First-principles data

* Ba2Zn2Sb2O (P63/mmc, hexagonal): HSE06 + spin-orbit coupling Seebeck coefficient α at 600 K without doping -42 μV/K, Seebeck coefficient α at 900 K without doping -95 μV/K
* Sr2CaIn2As4 (C2/m, monoclinic): HSE06 + spin-orbit coupling intrinsic S(600 K) along the σ_max axis -679 μV/K, intrinsic S(900 K) along the σ_max axis -501 μV/K, undoped Seebeck coefficient along the second-best conducting direction at 600 K 203 μV/K, undoped Seebeck coefficient along the second-best conducting direction at 900 K 218 μV/K, zero-doping Seebeck coefficient at 600 K in the third most conductive principal direction 308 μV/K, zero-doping Seebeck coefficient at 900 K in the third most conductive principal direction 186 μV/K